First-principles data

r2SCAN meta-GGA run on tetragonal LaTcPO (P4/nmm, no. 129) finished: density = 6.61 g/cm³, energy above competing phases = -46 meV/atom, cohesive energy = 6.22 eV/atom, states at Fermi level = 0.48 per eV per atom
r2SCAN+rVV10 run on cubic In₄SnS₄ (Pa3̄, no. 205) finished: density = 4.90 g/cm³, energy above competing phases = -23 meV/atom, cohesive energy = 3.58 eV/atom; vs lab value: In4SnS4 (cubic): density 4.981 g/cm³ (calculated from X-ray cell)
r2SCAN meta-GGA run on tetragonal Sm₂HgGe₂ (P4/mbm, no. 127) finished: density = 9.08 g/cm³, states at Fermi level = 0.388 per eV per atom
r2SCAN+rVV10 run on hexagonal KSnSb (P6₃mc, no. 186) finished: density = 4.31 g/cm³, energy above competing phases = -38 meV/atom, cohesive energy = 2.82 eV/atom
r2SCAN meta-GGA run on tetragonal bismuth vanadium tetraoxide (BiVO₄) (P4/nbm, no. 125) finished: density = 7.11 g/cm³, cohesive energy = 5.11 eV/atom; vs lab value: BiVO4 (pucherite, Pbcn): density 6.57 g/cm³ (calculated from X-ray cell)
r2SCAN meta-GGA run on orthorhombic BiAuO₃ (Pnma, no. 62) finished: density = 10.27 g/cm³, cohesive energy = 3.52 eV/atom
r2SCAN meta-GGA run on PaWBeB (P212121) finished: density = 12.90 g/cm³, energy above competing phases = 219 meV/atom, cohesive energy = 6.24 eV/atom, states at Fermi level = 0.68 per eV per atom
r2SCAN meta-GGA run on trigonal Sc₂H₂S (P3̄m1, no. 164) finished: density = 3.31 g/cm³, energy above competing phases = -28 meV/atom, cohesive energy = 4.46 eV/atom, states at Fermi level = 0.17 per eV per atom
r2SCAN meta-GGA run on C49 hafnium digermanide finished: density = 10.08 g/cm³, energy above competing phases = -20 meV/atom, cohesive energy = 5.19 eV/atom, states at Fermi level = 0.27 per eV per atom
r2SCAN+rVV10 run on PbFCl-type strontium bromide fluoride finished: density = 4.81 g/cm³, energy above competing phases = -76 meV/atom, cohesive energy = 4.87 eV/atom
r2SCAN+rVV10 run on rhombohedral La₃Ac₂ (R3̄m, no. 166) finished: density = 7.33 g/cm³, cohesive energy = 4.05 eV/atom
r2SCAN meta-GGA run on Ca3AlN3 (P21/c) finished: density = 3.09 g/cm³, energy above competing phases = -8 meV/atom, cohesive energy = 4.67 eV/atom; vs lab value: density 2.993 g/cm³ (monoclinic, single crystal, calculated from X-ray cell)
r2SCAN meta-GGA run on Heusler Rh₂TiSn finished: density = 9.85 g/cm³, cohesive energy = 5.41 eV/atom, states at Fermi level = 0.992 per eV per atom
r2SCAN meta-GGA run on monoclinic PbSi₂O₆ (C2, no. 5) finished: density = 4.66 g/cm³, energy above competing phases = 144 meV/atom, cohesive energy = 5.44 eV/atom
r2SCAN meta-GGA run on tetragonal LuNiOsSi₂ (I4̄m2, no. 119) finished: density = 10.47 g/cm³, energy above competing phases = 2 meV/atom, cohesive energy = 6.08 eV/atom, states at Fermi level = 0.37 per eV per atom
r2SCAN+rVV10 run on rhombohedral InGa₃SeS₃ (R3m, no. 160) finished: density = 4.41 g/cm³, energy above competing phases = 43 meV/atom, cohesive energy = 3.66 eV/atom
r2SCAN meta-GGA run on orthorhombic Zr₃CdAl (Cmcm, no. 63) finished: density = 6.55 g/cm³, cohesive energy = 4.63 eV/atom, states at Fermi level = 0.762 per eV per atom
r2SCAN meta-GGA run on orthorhombic PtCuB (Fdd2, no. 43) finished: density = 12.32 g/cm³, cohesive energy = 5.32 eV/atom, states at Fermi level = 0.287 per eV per atom
DFT (PBEsol) run on rhombohedral Pr₂MgAu₄Hg₂ (R3̄m, no. 166) finished: density = 12.48 g/cm³, states at Fermi level = 0.56 per eV per atom
r2SCAN+U run on trigonal RbNi₂CoO₆ (P3̄1m, no. 162) finished: density = 4.40 g/cm³, energy above competing phases = -39 meV/atom
r2SCAN meta-GGA run on CaMg3(CO3)4 (R32) finished: density = 2.89 g/cm³, energy above competing phases = 5 meV/atom, cohesive energy = 5.85 eV/atom; vs lab value: density 2.88 g/cm³ (huntite, X-ray)
r2SCAN meta-GGA run on ThBeAl (P-6m2) finished: density = 7.06 g/cm³, energy above competing phases = 81 meV/atom, cohesive energy = 4.68 eV/atom, states at Fermi level = 0.86 per eV per atom
optB86b-vdW run on rhombohedral BiAlTe (R3̄m, no. 166) finished: density = 6.02 g/cm³, energy above competing phases = 58 meV/atom, states at Fermi level = 0.04 per eV per atom
r2SCAN+rVV10 run on trigonal BaMg₂Sb₂ (P3̄m1, no. 164) finished: density = 4.44 g/cm³, energy above competing phases = -112 meV/atom, cohesive energy = 3.25 eV/atom; vs lab value: density 4.47 g/cm³ (Al2CaSi2 type, X-ray density)
r2SCAN+rVV10 run on CaZnBr4 (I41/a) finished: density = 4.28 g/cm³, cohesive energy = 3.26 eV/atom
r2SCAN meta-GGA run on CrBe4C3 (R-3m) finished: density = 3.52 g/cm³, energy above competing phases = 64 meV/atom, cohesive energy = 5.34 eV/atom, states at Fermi level = 0.23 per eV per atom
r2SCAN meta-GGA run on orthorhombic calcium chlorite (Ca(ClO₂)₂) (Ccce, no. 68) finished: density = 2.83 g/cm³, energy above competing phases = 262 meV/atom, cohesive energy = 3.22 eV/atom; vs lab value: Ca(ClO2)2 (phase not stated): density 2.71 g/cm³ (298 K)
r2SCAN meta-GGA run on tetragonal LaZn₂Ga₂ (I4/mmm, no. 139) finished: density = 6.96 g/cm³, energy above competing phases = 38 meV/atom, cohesive energy = 3.06 eV/atom, states at Fermi level = 0.32 per eV per atom
r2SCAN+rVV10 run on GeBrF7 (Amm2) finished: density = 3.42 g/cm³, energy above competing phases = 61 meV/atom, cohesive energy = 3.12 eV/atom
r2SCAN+rVV10 run on MgGaAlSe4 (I-4) finished: density = 4.13 g/cm³, energy above competing phases = 1 meV/atom, cohesive energy = 3.81 eV/atom
r2SCAN meta-GGA run on tetragonal PbBiAuF₈ (I4̄, no. 82) finished: density = 5.69 g/cm³, energy above competing phases = 163 meV/atom, cohesive energy = 3.37 eV/atom
r2SCAN meta-GGA run on InTi4N3 (R-3m) finished: density = 6.10 g/cm³, energy above competing phases = 20 meV/atom, cohesive energy = 6.01 eV/atom, states at Fermi level = 0.50 per eV per atom